Computed values

We ran r2SCAN on CoCu4In (#216) (remark: not the ground state; doubtful; without LO-TO splitting) and found that its top zone-centre optical mode is 346 1/cm.

When CuZnGaSe3 (#8) is calculated with MS2 (remark: doubtful: it includes the strain energy of another functional's geometry), the formation energy is -0.49 eV per atom.

We ran HSE06 on TiMnGa (#107) (cell parameters taken from VMnGa) (remark: doubtful: the gap is so narrow that the bands may be crossed or inverted) and found that its calculated minimum direct energy gap is 0.478 eV.

When Mo2AlC (R-3m) is calculated with LDA, the formation energy is -0.14 eV per atom.